DFT results

According to HSE06, tetragonal Ra₃Sc₂S₆ [I4/mmm] has a theoretical least direct gap of 1.99 eV, a theoretical band gap with spin-orbit coupling of 1.99 eV and a theoretical least direct gap with spin-orbit coupling of 1.99 eV.
At the r2SCAN level, tetragonal Sc₅CS₄ [I4/mmm] shows an interband ε2 (3 eV) of 4.7 and an interband ε2 (5 eV) of 6.6.
At the r2SCAN level, tetragonal LaLuCu₂O₂S₂ [P4mm] shows an electron density of states mass of 0.39 m_e, an effective density of conduction states at 300 K of 6.1e+18 per cm³, a distance to the next conduction band of 0.26 eV, a hole mass of 1.2 m_e, a hole density of states mass of 2.6 m_e and an effective density of valence states at 300 K of 1e+20 per cm³.
According to r2SCAN+rVV10, monoclinic Ca₅Sb₂ [C2/c] has a shear modulus of 15.9 GPa, a Young's modulus of 40.6 GPa, a Poisson ratio of 0.28, a density of 3.13 g/cm³, a hydrostatic bulk modulus of 28.3 GPa and a universal anisotropy index of 1.3.
According to r2SCAN, Ca5PdPt4 [P4/mmm] has a mean Bader charge (Ca) of 1.36 e, a mean Bader charge (Pd) of -1.18 e and a mean Bader charge (Pt) of -1.41 e.
At the r2SCAN level, KAu(N3)4 [C2/c] shows a volume of 15.3 Å³ per atom.
At the r2SCAN+rVV10 level, Ga2TaNb2S6 [R32] shows an interband ε2 (3 eV) of 12 and an interband ε2 (5 eV) of 14.
At the r2SCAN level, rhombohedral Sc₆PoO₁₂ [R-3] shows a volume of 11.7 Å³ per atom.